Calculated properties

1. Au4BaSi2 (Cmmm, #65): r2SCAN reflectance (450 nm) 55 %, reflectance (550 nm) 52 %, reflectance (633 nm) 50 %, reflectance (650 nm) 50 %
2. Y12Pd6Bi (Im-3): r2SCAN reflectance (450 nm) 50 %, reflectance (550 nm) 51 %, reflectance (633 nm) 49 %, reflectance (650 nm) 50 %
3. PdCo5 (Cmmm, #65): r2SCAN reflectance (450 nm) 64 %, reflectance (550 nm) 63 %, reflectance (633 nm) 66 %, reflectance (650 nm) 66 %
4. AlCr3C (Pm-3m, #221): r2SCAN reflectance (450 nm) 52 %, reflectance (550 nm) 47 %, reflectance (633 nm) 52 %, reflectance (650 nm) 53 %
5. GaInCu (P42/mmc, #131): r2SCAN reflectance (450 nm) 79 %, reflectance (550 nm) 76 %, reflectance (633 nm) 73 %, reflectance (650 nm) 71 %
6. Pt2SbS4 (I41/a, #88): r2SCAN reflectance (450 nm) 47 %, reflectance (550 nm) 41 %, reflectance (633 nm) 39 %, reflectance (650 nm) 38 %
7. FeNi4Rh4 (I4/mmm): r2SCAN reflectance (450 nm) 66 %, reflectance (550 nm) 69 %, reflectance (633 nm) 72 %, reflectance (650 nm) 72 %
8. Rh3Ir4Pt2 (C2/m): r2SCAN reflectance (450 nm) 76 %, reflectance (550 nm) 78 %, reflectance (633 nm) 78 %, reflectance (650 nm) 78 %
9. Ni4CaAs3 (P4/mmm, #123): r2SCAN reflectance (450 nm) 41 %, reflectance (550 nm) 45 %, reflectance (633 nm) 49 %, reflectance (650 nm) 50 %
10. PdIrY2 (Fm-3m, #225): r2SCAN reflectance (450 nm) 37 %, reflectance (550 nm) 52 %, reflectance (633 nm) 60 %, reflectance (650 nm) 60 %
11. Mg14GaSb (Amm2): r2SCAN reflectance (450 nm) 86 %, reflectance (550 nm) 86 %, reflectance (633 nm) 86 %, reflectance (650 nm) 86 %
12. RuLa3Ba (Pmmm, #47): r2SCAN reflectance (450 nm) 51 %, reflectance (550 nm) 52 %, reflectance (633 nm) 53 %, reflectance (650 nm) 53 %